Computed values

We ran PBEsol on ilmenite TiFeO3 in R-3 (+1% uniaxial strain along [0001]) and found that its avg. transverse strain εT is -0.272 %. We ran PBEsol on ordered In0.5Ga1.5O3 in R3 (under uniaxial strain of -0.75% in the [0001] direction) and found that its avg. transverse strain εT is 0.182 %.